Simulation summary

Within HSE, Al₃In₃PN₅ (P3m1) (remark: doubtful: it includes the strain energy of another functional's geometry) is found to have a ΔHf of -0.42 eV/atom.

Within r²SCAN, In4Se5S (Pm) (remark: without LO-TO splitting) is found to have a highest optical phonon frequency at Γ of 335 cm-1.